[harmonic transition-state theory on optB88-vdW//rev-vdW-DF2] splitting of chemisorbed Mo(OH) into adsorbed MoO and a hydrogen adatom on Si-terminated MoSi2(112) with the tetragonal structure (remark: the same calculation in rev-vdW-DF2 missed its lab check on barriers): log10 of the forward rate constant in s⁻¹ (200 °C) = -0.8, log10 of the forward rate constant in s⁻¹ (300 °C) = 1.5, log10 of the forward rate constant in s⁻¹ (400 °C) = 3.1, log10 of the backward rate constant in s⁻¹ (300 °C, per site at unit coverages) = -1.4
[harmonic transition-state theory on r²SCAN+rVV10//rev-vdW-DF2] O loss from RuO(MeC(NMe)2)* on Ru(0001) giving Ru(MeC(NMe)2)* + O*, Me-amd: N,N'-dimethylacetamidinate (remark: the same calculation in rev-vdW-DF2 missed its lab check on barriers): log10 of the forward rate constant in s⁻¹ (200 °C) = 7.4, log10 of the forward rate constant in s⁻¹ (300 °C) = 8.4, log10 of the forward rate constant in s⁻¹ (400 °C) = 9.0, log10 of the backward rate constant in s⁻¹ (300 °C, per site at unit coverages) = 6.0
[harmonic transition-state theory on r²SCAN+rVV10//rev-vdW-DF2] reaction AlH2(dmap)* → AlH(dmap)* + H* on Al-terminated θ-CuAl2(001), dmap: 1-dimethylamino-2-propoxide (remark: the same calculation in rev-vdW-DF2 missed its lab check on barriers): log10 of the forward rate constant in s⁻¹ (200 °C) = 6.5, log10 of the forward rate constant in s⁻¹ (300 °C) = 7.7, log10 of the forward rate constant in s⁻¹ (400 °C) = 8.6, log10 of the backward rate constant in s⁻¹ (300 °C, per site at unit coverages) = 10.3, log10 of the reaction probability per collision from the gas (300 °C) = 0.0
[harmonic transition-state theory on rev-vdW-DF2] Mo(CH3)Br3* + H* → MoBr3* + CH4* step on the (110) surface of Mo (remark: this method missed its lab check on barriers; the path may rise further; only an estimate, as no saddle converged; a reactant or product has no intact minimum): log10 of the forward rate constant in s⁻¹ (200 °C, per site at unit coverages) = 2.4, log10 of the forward rate constant in s⁻¹ (300 °C, per site at unit coverages) = 4.4, log10 of the forward rate constant in s⁻¹ (400 °C, per site at unit coverages) = 5.8
[harmonic transition-state theory on optB88-vdW//rev-vdW-DF2] reaction acac* → CH3C(CH)O* + CH3CO* on Ir(111), acac: acetylacetonate (remark: the same calculation in rev-vdW-DF2 missed its lab check on barriers): log10 of the forward rate constant in s⁻¹ (200 °C) = 9.3, log10 of the forward rate constant in s⁻¹ (300 °C) = 10.0, log10 of the forward rate constant in s⁻¹ (400 °C) = 10.4, log10 of the backward rate constant in s⁻¹ (300 °C, per site at unit coverages) = 2.3
[harmonic transition-state theory on r²SCAN+rVV10//rev-vdW-DF2] surface reaction IrH(CO)3_ads → Ir(CO)3_ads + H_ads on IrAl(110), Al/Ir termination (remark: the same calculation in rev-vdW-DF2 missed its lab check on barriers): log10 of the forward rate constant in s⁻¹ (200 °C) = 12.7, log10 of the forward rate constant in s⁻¹ (300 °C) = 12.8, log10 of the forward rate constant in s⁻¹ (400 °C) = 12.9, log10 of the backward rate constant in s⁻¹ (300 °C, per site at unit coverages) = 7.2
[harmonic transition-state theory on rev-vdW-DF2] reaction Al(CH3)2(Cp)* → Al(CH3)2* + (Cp)* on Al/Rh-terminated RhAl(110) (remark: this method missed its lab check on barriers; only an estimate, as no saddle converged): log10 of the forward rate constant in s⁻¹ (200 °C) = 10.6, log10 of the forward rate constant in s⁻¹ (300 °C) = 11.2, log10 of the forward rate constant in s⁻¹ (400 °C) = 11.6, log10 of the backward rate constant in s⁻¹ (300 °C, per site at unit coverages) = 10.2, log10 of the reaction probability per collision from the gas (300 °C) = 0.0
[harmonic transition-state theory on optB88-vdW//rev-vdW-DF2] splitting of CH3NC(CH3)NCH2* into CH3CNCH3* + CH2N* on the mixed aluminum/scandium-terminated Al3Sc(111) surface (remark: the same calculation in rev-vdW-DF2 missed its lab check on barriers): log10 of the forward rate constant in s⁻¹ (200 °C) = 4.9, log10 of the forward rate constant in s⁻¹ (300 °C) = 6.2, log10 of the forward rate constant in s⁻¹ (400 °C) = 7.0, log10 of the backward rate constant in s⁻¹ (300 °C, per site at unit coverages) = 3.3, log10 of the reaction probability per collision from the gas (300 °C) = 0.0
[harmonic transition-state theory on optB88-vdW//rev-vdW-DF2] reaction Rh(CH2CHCHCH2)(Cp)* → Rh(CH2CHCHCH2)* + (Cp)* on Rh(111) (remark: the same calculation in rev-vdW-DF2 missed its lab check on barriers; the saddle has no imaginary mode on a rigid slab): log10 of the forward rate constant in s⁻¹ (200 °C) = 12.5, log10 of the forward rate constant in s⁻¹ (300 °C) = 12.5, log10 of the forward rate constant in s⁻¹ (400 °C) = 12.4, log10 of the backward rate constant in s⁻¹ (300 °C, per site at unit coverages) = 7.5, log10 of the reaction probability per collision from the gas (300 °C) = 0.0
[harmonic transition-state theory on rev-vdW-DF2] reaction Ta(NH3)Cp(CO)2* → Ta(NH3)Cp(CO)* + CO* on N-terminated ε-TaN(10-11) (remark: this method missed its lab check on barriers; a bond is so stretched that an adsorbate may be little more than its pieces; a pose with a barely broken bond is lower; the barrier may be far too high, as the path may not begin at the reactant's lowest pose; an earlier saddle may be higher): log10 of the forward rate constant in s⁻¹ (200 °C) = 10.0, log10 of the forward rate constant in s⁻¹ (300 °C) = 10.4, log10 of the forward rate constant in s⁻¹ (400 °C) = 10.8
[harmonic transition-state theory on rev-vdW-DF2] reaction AlH2(Cp)* → AlH2* + (Cp)* on Al-terminated γ-TiAl(110) (remark: this method missed its lab check on barriers; a bond is so stretched that an adsorbate may be little more than its pieces): log10 of the forward rate constant in s⁻¹ (200 °C) = 4.9, log10 of the forward rate constant in s⁻¹ (300 °C) = 6.2, log10 of the forward rate constant in s⁻¹ (400 °C) = 7.2
[harmonic transition-state theory on optB88-vdW//rev-vdW-DF2] N-transfer step from adsorbed CH2N to the W(110) surface, CH2N* → CH2* + N* (remark: the same calculation in rev-vdW-DF2 missed its lab check on barriers): log10 of the forward rate constant in s⁻¹ (200 °C) = 3.9, log10 of the forward rate constant in s⁻¹ (300 °C) = 5.6, log10 of the forward rate constant in s⁻¹ (400 °C) = 6.7, log10 of the backward rate constant in s⁻¹ (300 °C, per site at unit coverages) = -1.9
[harmonic transition-state theory on rev-vdW-DF2] the reaction SiHF3* → SiF3* + H* on Si/Ti-terminated C54-TiSi2(131) (axes a < b < c) (remark: this method missed its lab check on barriers; no saddle, as the path falls straight to the products): log10 of the forward rate constant in s⁻¹ (200 °C) = 12.2, log10 of the forward rate constant in s⁻¹ (300 °C) = 12.3, log10 of the forward rate constant in s⁻¹ (400 °C) = 12.3, log10 of the backward rate constant in s⁻¹ (300 °C, per site at unit coverages) = 10.6, log10 of the reaction probability per collision from the gas (300 °C) = 0.0
[harmonic transition-state theory on RPBE//rev-vdW-DF2] elementary step SiH2OCH(CH2N(CH3)2)(CH3)* → SiHOCH(CH2N(CH3)2)(CH3)* + H* on NiSi(111) with mixed Ni/Si termination (remark: the barrier may be too low, as DFT didn't follow the whole path): log10 of the forward rate constant in s⁻¹ (200 °C) = 11.1, log10 of the forward rate constant in s⁻¹ (300 °C) = 11.5, log10 of the forward rate constant in s⁻¹ (400 °C) = 11.7
[harmonic transition-state theory on RPBE//rev-vdW-DF2] SiH2N(C(CH3)(NCH(CH3)2))(CH(CH3)2)* → SiHN(C(CH3)(NCH(CH3)2))(CH(CH3)2)* + H* on Si-terminated NiSi2(111): log10 of the forward rate constant in s⁻¹ (200 °C) = 7.9, log10 of the forward rate constant in s⁻¹ (300 °C) = 8.8, log10 of the forward rate constant in s⁻¹ (400 °C) = 9.5, log10 of the backward rate constant in s⁻¹ (300 °C, per site at unit coverages) = 7.6